First-principles data

- AgCs3Cl4 (Pm-3m): PBEsol energy of formation -1.45 eV per atom
- wurtzite AlAs (P63mc), (11-20) surface, 10.0 Å film: PBEsol+D3(BJ) ionization potential 5.36 eV [observed: AlAs (F-43m): ionisation energy = 6 eV]
- ordered Mg0.5Zn0.5Si0.5Ge0.5O3 (R3): PBE mean electron mass 0.31 electron masses
- Ni2Co2Ru (R-3m): RPBE (remark: doubtful: it includes the strain energy of another functional's geometry) energy of formation 0.10 eV per atom